First-principles data

## ordered Ga0.25Al0.75As in P-4m2, tetragonal
DFT (r2SCAN) results
compression modulus: 75 GPa

## MgAl in Pmma, orthorhombic, spin-orbit: if heavy
DFT (r2SCAN) results
Allen–Dynes logarithmic average frequency: 21.1 meV
defect-free London length λL calculated with r2SCAN, including the spin-orbit correction if any: 27 nm
ξ_clean (r²SCAN, incl. spin-orbit coupling correction, if any): 2299 nm
product λ⟨ω²⟩ of EPC constant and mean square phonon frequency in r2SCAN, with any SOC correction: 252 meV²

## Ti2TaRe3 in Cmmm
DFT (r2SCAN) results
mass density: 15.01 g/cm3
energy relative to competing phases: 18 meV/atom
cohesive energy Ec: 7.14 eV/atom
total density of states (TDOS) at EF: 0.50 per eV per atom

## MnSi3C2N2 in P-4m2, tetragonal
DFT (r2SCAN) results
compression modulus: 211 GPa

## Cu2AuVSe4 in P-42m
DFT (r2SCAN) results
compression modulus: 38 GPa

## IrVO4 in I41md, tetragonal
r2SCAN+U results
highest magnetic moment on any atom: 0.99 Bohr magnetons
saturation magnetic polarisation Js: 0.35 T
absolute value of the spin polarization at EF: 40 %
FM stabilisation energy against the most favourable competing order: 17 meV per magnetic atom

## Co2OsSi4 (101) surface in I41/a, tetragonal, no spin
DFT (r2SCAN) results
surface energy σ: 2.20 J m⁻²

## marcasite LiO2 in Pnnm, orthorhombic
hybrid DFT (HSE06) results
remark: with a line 68% as strong at 353 cm⁻¹
frequency of the highest-intensity Raman-active mode at the HSE06 level: 1315 cm-1

## cubic BaZrO3 in Pm-3m, cubic
DFT (r2SCAN) results
net spin moment: 0.00 μB per atom

## Ca7Nb8O24 in Pm, monoclinic, wavelength: 633, thickness: 10
r2SCAN, from the optical spectrum results
intraband plasma frequency: 3.66 eV

## PdBi3 in Pnma, orthorhombic
isotropic Eliashberg theory in PBEsol results
superconducting transition temperature from isotropic Eliashberg theory: 3.1 K

## RbNaMgCl4 in P21/c, monoclinic
DFT (r2SCAN) results
mass density: 2.56 g/cm3
energy relative to competing phases: 31 meV/atom
cohesive energy Ec: 3.41 eV/atom

## Cs2NaSbF6 (100) surface in Fm-3m, cubic
r2SCAN+rVV10 results
surface energy σ: 0.23 J m⁻²

## ZnBeTe2 in Pna21, (320) surface
DFT (r2SCAN) results
surface energy σ: 0.32 J m⁻²

## LaO(O2) in Cmcm, orthorhombic
Meep, on r2SCAN with the gap of HSE06 results
WGP ER (λ = 365 nm): 1.4 dB
transmission of the wire grid at 365 nm: 85 %

## SrHg3B4O10 in P1, triclinic
DFT (r2SCAN) results
atomic volume: 13.8 Å³ per atom